Simulation summary

hexagonal intermetallic Ti3PdPt2In3 (P-6, no. 174) was studied in BEEF-vdW, where its density of states within about 0.4 eV of the Fermi level equals 0.709 states/eV per atom, its spin polarisation near the Fermi level equals 13.40 % and its largest spin moment on one atom equals 0.404 μB.
a (010)-oriented monoclinic iron silicide Fe3Si4 surface (C2/m, no. 12) (5.4 Å film) was studied in MS1 (remark: doubtful: it includes the strain energy of another functional's geometry), where its surface energy equals 1.9 J/m2.
Substitutional niobium on the titanium site (site 5 of 5) in tetragonal intermetallic Ti5Ga11 (P4mm, no. 99) (20% Nb) was studied in SOGGA, where its density of states within about 0.4 eV of the Fermi level equals 0.419 states/eV per atom.
Within DFT-r2SCAN, a (110)-oriented tetragonal manganese gallium germanide Mn2GaGe surface (I4mm, no. 107) (3.8 Å film) is found to have a net magnetic moment of 1.9 μB/atom.
Sc substituting for Hf in HfSi2 (C2/c) (1 in 10) was studied in DFT-r2SCAN, where its density of states within about 0.4 eV of the Fermi level equals 0.209 states/eV per atom.
Within DFT-HSE06, a neutral Al-on-In antisite in In2GaAlN4 (P-42m) (32-atom cell) is found to have a computed widest gap near the Fermi level of 2.020 eV and a computed gap between filled and empty levels of 2.020 eV.
orthorhombic intermetallic TaTi9Rh6 (Cmmm, no. 65) (close pair) was studied in PET-OMAD-S (machine-learned potential), where its interaction energy of the pair (negative for attraction) equals -0.034 eV.
Within DFT-PBEsol, the (010) surface of Rb2AgNbS4 (Fddd) (10.1 Å film) is found to have a computed band gap of 1.4 eV.